TaCr5 (space group P6/mmm, No. 191) by PET-OMat-S (machine-learned potential) (remark: without LO-TO splitting) -> highest zone-center phonon 383 cm⁻¹
InAu2Pt (space group P4/mmm, No. 123) by HISS -> theoretical band gap 0.00 eV